Computed values

AlGaIn3P5 (Cm) by PBEsol => directionally averaged hole effective mass (harmonic mean) 0.193 m_e
TiZrSi2O8 (I-4), on the lattice of HfZrSi2O8 by PBE => average nearest-neighbor distance ⟨d_NN⟩ 1.752 angstrom, ⟨d⟩ from the Ti site to its 8 NNs 2.174 angstrom
GeN4Si2 (Pm) by PBE0@PBE => calculated minimum direct energy gap 5.897 eV
Ge2SiSn (Pmm2) by GFN1-xTB (tight binding) (remark: without LO-TO splitting) => maximum zone-center phonon frequency (no LO-TO splitting) 339 cm^-1
Ga2InN3 (P3m1) by PET-OMat-S+D3(BJ) (machine-learned potential) => average volume per atom 12.9 A^3/atom
Al4Ga2NSb5 (P3m1) by HSE06 => calculated band gap 0.00 eV
Ba2O6SnZr (Fm-3m) by rigid-ion Morse (force field) => average volume per atom 14.4 A^3/atom
MoSe4W, isolated sheet, +2% biaxial strain in its plane by PBEsol => directionally averaged hole effective mass (harmonic mean) 0.501 m_e, strain energy 10.62 meV atom⁻¹, average in-plane stress σ_2D (+ tensile, − compressive) 2.730 N/m
MoSTe (R3m), at 2 GPa by PBE => calculated band gap 0.20 eV
HgCdSe2 (P3m1), at 1 GPa by PBEsol+D3(BJ) (remark: without LO-TO splitting) => maximum zone-center phonon frequency (no LO-TO splitting) 197 cm^-1
Si3C (P-3m1) by PET-MAD-S 1.6 (machine-learned potential) => average volume per atom 16.6 A^3/atom
C8HfTi5W2 (C2/m) by PBE => Debye temperature (elastic) 718.4 K